Computed values

Task: estimate the HSE06 on r2SCAN geometries result for an O atom (bonded to 1 In, 1 Ga and 1 Zn; to 1 In, 1 Ga and 2 Zn without the defect; 2.65 Å from the defect) at interstitial H (charge -1; as a hydroxyl; nearest metals Zn at 2.6 Å, Ga at 2.7 Å, In at 2.7 Å, Zn at 2.8 Å and Ga at 2.8 Å) in amorphous InGaZnO4 (remark: such values missed their lab check; a learned potential made the glass; metals trap two of the electrons, and in HSE06 such forms are almost never as stable as charge +1).
Answer: nuclear quadrupole coupling constant C_Q of ¹⁷O 4.96 MHz